First-principles data

Na2VF6 in P42/mnm; PBE+U; formation energy: -3.13 eV/atom
GeTi2O6 in C222; GGA-PBEsol (remark: doubtful: it includes the strain energy of another functional's geometry); formation energy: -2.52 eV/atom
CrSi2 in Fm-3m; GGA-PBEsol (remark: doubtful: it includes the strain energy of another functional's geometry); formation energy: 0.10 eV/atom; vs observed: CrSi2 (hexagonal, P6222): formation enthalpy -100.5 kJ/mol (298 K)
TiTaNb2N4 in P4/mmm; SCAN (remark: doubtful: it includes the strain energy of another functional's geometry); formation energy: -1.20 eV/atom
TiWN2 in P4/mmm; SevenNet-l3i5 (machine-learned potential); formation energy: -0.83 eV/atom
Hf2PtZn in P4mm; MACE-MPA-0 (machine-learned potential); formation energy: -0.58 eV/atom
BaScMn4O7 in C2; PBE+U; formation energy: -2.47 eV/atom
Pt3Pd3GeSi2 in P-62m; LAK (remark: doubtful: it includes the strain energy of another functional's geometry); formation energy: -0.58 eV/atom
Fe2BiSb2O7 in P21; PBE+U; formation energy: -1.57 eV/atom
ScZn5 in P6/mmm; GGA-PBE; formation energy: -0.20 eV/atom
Mn3Co3Sn2 in P-4m2; PET-OMat-S (machine-learned potential); formation energy: 0.06 eV/atom
FePt5 in P-3m1; SevenNet-l3i5 (machine-learned potential); formation energy: 0.00 eV/atom
GeZr2TiO8 in P-4m2; MACE-MPA-0 (machine-learned potential); formation energy: -2.82 eV/atom
Ta2Zr3C5 in P-6m2; vdW-DF-cx (remark: doubtful: it includes the strain energy of another functional's geometry); formation energy: -0.28 eV/atom
YScN2 in I41/amd; GGA-PBE; formation energy: -1.76 eV/atom
InScSi2O7 in C2; GGA-PBEsol; formation energy: -2.78 eV/atom
SrGeCO in P3m1; GGA-PBEsol; formation energy: -0.77 eV/atom
Co2PdNi in P-6m2; GGA-PBE; formation energy: 0.09 eV/atom
LaSb2FeO6 in R3; GGA-PBE (remark: doubtful: it includes the strain energy of another functional's geometry); formation energy: -1.54 eV/atom
Sn3C2Ge in P3m1; GGA-PBE; formation energy: 0.74 eV/atom
TiSiN2O in Cc; revPBE (remark: doubtful: it includes the strain energy of another functional's geometry); formation energy: -1.49 eV/atom
HfWO5 in Pm; revTPSS (remark: doubtful: it includes the strain energy of another functional's geometry); formation energy: -2.52 eV/atom
ThPd2H2 in P6/mmm; SevenNet-0 (machine-learned potential) (remark: doubtful: it relaxed to a cell whose proportions differ from the given one's by over 8%); formation energy: -0.67 eV/atom
ScInAlN3 in I4mm; rSCAN (remark: doubtful: it includes the strain energy of another functional's geometry); formation energy: -1.06 eV/atom
Ni4GaAl7 in R3m; MACE-MPA-0 (machine-learned potential); formation energy: -0.44 eV/atom
Nb4CoP in P4/mcc; GGA-PBE; formation energy: -0.44 eV/atom
MgCd4O5 in P63mc; SevenNet-l3i5 (machine-learned potential); formation energy: -1.30 eV/atom
Li2MgCd in P63/mmc; GGA-PBE; formation energy: -0.09 eV/atom
SnSi5C3Ge3 in P3m1; GGA-PBEsol; formation energy: 0.36 eV/atom
TiMoAl4 in Amm2; PW91; formation energy: -0.31 eV/atom
InGa2N3 in P3m1; GGA-PBEsol (remark: doubtful: it includes the strain energy of another functional's geometry); formation energy: -0.30 eV/atom
In2GaAlS6 in R3; GGA-PBE; formation energy: -0.63 eV/atom